Computed values

rigid-ion Morse (force field) run on MgZnO2 (space group R-3m) finished: energy relative to the Cm structure = -95.47 meV/atom